crystal & system & functional & remark & result \\
\hline
subsurface oxygen occupying an interstitial position in Cu(100) & O adlayer at 5.1 at./nm² (3 at./cell), most weakly held atom buried at its energetically preferred site 2.15–4.3 Å down, rest of the layer still on the surface & rev-vdW-DF2 & - & O vibrational frequency (lowest of three modes, frozen lattice) 341 cm-1; middle of the three vibrational frequencies of O (host atoms fixed) 400 cm-1; O vibrational frequency (highest of three modes, frozen lattice) 402 cm-1 \\
subsurface oxygen occupying an interstitial position in Pd(111) & O adlayer at 10.1 at./nm² (6 at./cell), most weakly held atom buried at its energetically preferred site 2.15–4.3 Å down, rest of the layer still on the surface & rev-vdW-DF2 & - & O vibrational frequency (lowest of three modes, frozen lattice) 494 cm-1; middle of the three vibrational frequencies of O (host atoms fixed) 508 cm-1; O vibrational frequency (highest of three modes, frozen lattice) 515 cm-1 \\
the transition state for diffusion of O into the Si/Ti-terminated TiSi(210) surface & axes b < c < a, the most weakly bound atom of an adsorbed layer of 5.1 O atoms/nm² (5 per cell), with the others left on the surface, between its most stable site up to 2.15 Å deep and that 2.15 to 4.3 Å deep & rev-vdW-DF2 & - & lower frequency of the two O modes orthogonal to the reaction coordinate in a rigid host 523 cm-1; ν$_⊥$(O) (higher of two modes perpendicular to the path, fixed host) 696 cm-1 \\
an extra O atom in amorphous Pd80Si20 & in one cell, at the most stable site, with nearby atoms Si 1.65, Pd 2.22, Pd 2.23, Pd 2.33 Å away & DFT-r2SCAN & a learned potential made the glass & O vibrational frequency (frozen host, lowest of three modes) 250 cm-1; O vibrational frequency (host atoms fixed, middle of three modes) 297 cm-1; O vibrational frequency (frozen host, highest of three modes) 647 cm-1 \\